Calculations on Si: silicon with 1 O and 3 H added, in charge state −1, structure b7bb46 with DFT (r2SCAN) yield an energy change from the start of -1.99 eV.